Simulation summary

We ran r2SCAN+U+rVV10 shifted to the HSE06 gap on C12H16I3KMnO15 in P1 and found that its Abbe coefficient is 11. When C12H30I4N2 in C2/m is calculated with r2SCAN+rVV10 shifted to the HSE06 gap, the Abbe coefficient is 2.8. When RbAlBr6 in P1 is calculated with r2SCAN+rVV10 shifted to the HSE06 gap, the Abbe coefficient is 9.2. We ran r2SCAN+rVV10 shifted to the HSE06 gap on C12H7ClFN3 in P-1 and found that its Abbe coefficient is 9.7. We ran r2SCAN+rVV10 shifted to the HSE06 gap on Rb2ZrBr8 in C2/m and found that its Abbe coefficient is 9.0.